Simulation summary

## Cs2BaPbF6 (space group P21/c, No. 14)
r²SCAN results
formation energy per atom: -3.15 eV per atom

## CoBO3 (space group R-3c, No. 167), temperature: 300, grain: 20
r²SCAN results
lattice thermal conductivity along the most conductive direction at 300 K (BTE, r2SCAN): 70.53 W/(m·K)
directionally averaged lattice thermal conductivity κl at 300 K for a monoisotopic composition (Peierls–Boltzmann equation, r2SCAN): 69.13 W/(m·K)
relative weight of four-phonon processes in the scattering of heat-conducting phonons at 300 K (r2SCAN Boltzmann transport): 2.2 %
κ-weighted median phonon MFP (r2SCAN, BTE, 300 K): 127.9 nm
κ_lat along the a axis at 300 K from the phonon Boltzmann equation in r2SCAN: 70.53 W/(m·K)
component of the lattice thermal conductivity tensor along b at 300 K (DFT-r2SCAN, BTE): 70.53 W/(m·K)

## RuGaAl (space group Fdd2), gap: HSE06, wavelength: 430, period: 100, width: 30, height: 150
r²SCAN with the gap of HSE06, with independent particles results
430 nm refractive index (RI) of the film: 3.88
imaginary part of the film's refractive index at 430 nm: 2.13

## Zr4N3H (space group R3m, No. 160)
r²SCAN results
formation energy per atom: -1.61 eV per atom

## Ag2BeSiS4 (space group I-4)
r²SCAN results
B0: 74 GPa

## Nb2AlB6 (space group P6/mmm, No. 191)
r²SCAN results
electron-phonon resistivity at 300 K: 17.1 μΩ·cm

## MgZn3Se4 (space group P-43m, No. 215)
r²SCAN results
atomic volume: 23.6 Å³ per atom

## Pb2Ce2N2Se3 (space group R-3m, No. 166), (0001)-oriented surface
r²SCAN results
surface energy γ: 0.35 J/m^2

## CaCu2Ga (space group Pna21, No. 33)
r²SCAN results
volumetric mass density: 5.71 g/cm³
E_compound − E_competing phases: 6 meV atom⁻¹
E_coh per atom: 3.48 eV per atom
density of states at the Fermi energy: 0.28 per eV per atom

## ZnMo2O4 (space group Imma, No. 74)
r²SCAN+U results
magnetization M: 0.00 μB per atom

## BaTaNbSe4 (space group Pbcm, No. 57), temperature: 300
derived from AMSET without the carriers' screening of phonons (r²SCAN's bands fitted to HSE06's, with spin-orbit coupling), and from the phonons' Boltzmann equation (r²SCAN) results
maximum p-type thermoelectric figure of merit at 600 K (κL scaled from 300 K): 0.43

## Fe2CoRu (space group Fm-3m, No. 225)
r²SCAN results
shear modulus: 115 GPa
modulus of elasticity: 294 GPa

## BiAsO3 (space group P21/c, No. 14)
r²SCAN results
electronic part of the relative permittivity (εel): 5.02

## (SF3)(BF4) (space group P23)
r²SCAN+rVV10 results
volumetric mass density: 2.22 g/cm³
E_compound − E_competing phases: 19 meV atom⁻¹
E_coh per atom: 4.06 eV per atom

## MgHf5N6 (space group C2/m, No. 12), (131)-oriented surface
r²SCAN results
WF: 1.94 eV

## Y2Au6Cd (space group Immm, No. 71)
r²SCAN, from the Fermi surface results
mean plasma frequency: 4.67 eV